Calculations on the reaction N-H* + BCl3 → N-BCl2* + HCl (first ligand exchange) on NH2-covered α-cristobalite SiO2(101) (coverage 4.9 nm⁻²) (computational cell spanning 1.63 nm^2) with r2SCAN+rVV10 (remark: the surface is metastable, as it has a lower form) yield a final-state B–N bond length (new bond) of 1.38 Å.